Computed values

When Y2Rh2Ir3B4 (Fmmm) is calculated with DFT-r2SCAN, the formation energy is -0.85 eV per atom.
We ran DFT-r2SCAN on Pd3AgAu12 (P4/mmm) and found that its formation energy is -0.08 eV per atom.
We ran DFT-r2SCAN on Al2Ag8Mg (#12) and found that its formation energy is -0.08 eV per atom.
We ran DFT-r2SCAN on PbInO5As (#15) and found that its formation energy is -1.57 eV per atom.
We ran DFT-r2SCAN on Ni2CuSn (Pmmn) and found that its formation energy is -0.10 eV per atom.
We ran DFT-r2SCAN on AlRuCo2C (#123) and found that its formation energy is -0.14 eV per atom.
We ran r²SCAN+U on ReMoBiNaO8 (#82) and found that its formation energy is -1.87 eV per atom.
When Bi2AuPd8 (#44) is calculated with DFT-r2SCAN, the formation energy is -0.15 eV per atom.